DFT results

Compound; Space group; System; Method; Mean distance to the nearest neighbour [Å]; Distance between the film's outermost nuclei [Å]; Shortest distance between two atoms [Å]
delta′-dititanium nitride(110); I41/amd; t_film = 5.8 Å; DFT-PBEsol; 1.970; 4.287; 1.907